DFT results

## MgRuIn2 (Cmcm, #63), silver substitutional on ruthenium, 1/6 substitution
PBEsol results
DOS within ~0.4 eV of E_F: 0.478 states/eV per atom

## Zn2PSb3 (Cmc21, #36)
r²SCAN results
DOS within ~0.4 eV of E_F: 0.167 states/eV per atom

## Ca2MgNi2 (C2/m, #12), copper substitutional on magnesium, 1/7 substitution
HSEsol results
DOS within ~0.4 eV of E_F: 0.351 states/eV per atom

## Ba5Bi2P (P-1), C substituting for P, 1 in 4
HSEsol results
DOS within ~0.4 eV of E_F: 0.442 states/eV per atom

## Nb2AlC MAX phase (P63/mmc, #194), silver substitutional on aluminum, doped with 25% silver
PBEsol results
DOS within ~0.4 eV of E_F: 0.410 states/eV per atom

## Hf4Zr4Ir4CoNi3 (P-43m, #215)
HSE06 results
DOS within ~0.4 eV of E_F: 0.574 states/eV per atom
DOS spin polarization near E_F: 1.56 %
largest local spin magnetic moment μ_spin: 1.912 μB
energy of mixing ΔE_mix (reference states: HfZrIrCo and HfZrIrNi, both in space group F-43m): 3.195 meV atom⁻¹

## Ti5TaSb2 (P-4m2, #115)
r2SCAN+SOC results
DOS within ~0.4 eV of E_F: 1.295 states/eV per atom

## Fe3Co2Pt7Ni2 (P4/mmm, #123)
r²SCAN results
DOS within ~0.4 eV of E_F: 0.822 states/eV per atom
DOS spin polarization near E_F: -60.92 %
G_H: 95.74 GPa
Hill Young's modulus E_H: 251.4 GPa
stiffness matrix element C11: 407.4 GPa
stiffness matrix element C12: 102.5 GPa

## Ba2FeWO6 (Fm-3m, #225), aluminum substitutional on iron, 1/4 substitution
PBEsol results
DOS within ~0.4 eV of E_F: 0.191 states/eV per atom
DOS spin polarization near E_F: -96.33 %
total magnetic moment per cell: 11 μB
largest local spin magnetic moment μ_spin: 3.488 μB

## Y3Co2Al9 (C2/m, #12)
PBEsol results
remark: doubtful: it relaxed to a cell whose proportions differ from the given one's by over 8%
DOS within ~0.4 eV of E_F: 0.426 states/eV per atom

## Nb2WAlC2 (P63mc, #186), neutral aluminum on the tungsten site, 48-site supercell
HSE06 results
DOS within ~0.4 eV of E_F: 0.283 states/eV per atom

## gupeiite (Fe3Si), manganese substitutional on iron (next to 4 Fe and 4 Si), doped with 16.7% manganese
AM05 results
DOS within ~0.4 eV of E_F: 0.958 states/eV per atom
DOS spin polarization near E_F: 29.36 %
total magnetic moment per cell: 7.083 μB
largest local spin magnetic moment μ_spin: 2.274 μB

## Pd5InSe (P4/mmm, #123), bromine substitutional on selenium, 1/4 substitution
HSEsol results
DOS within ~0.4 eV of E_F: 0.336 states/eV per atom

## CaPdAl6 (P4/mmm), In substituting for Pd, 1 in 4
r²SCAN results
DOS within ~0.4 eV of E_F: 0.236 states/eV per atom

## ZrAgCu (P-6m2, #187), neutral zirconium on the silver site, 36-site supercell
r²SCAN results
DOS within ~0.4 eV of E_F: 0.674 states/eV per atom

## Nb12Al13Co (Cm, #8), closely spaced impurity pair
HSE06 results
DOS within ~0.4 eV of E_F: 0.431 states/eV per atom